compound & symmetry & theory & volume per atom [Å^3/atom] \\
\hline
Th2C & Fd-3m & r2SCAN & 25.0 \\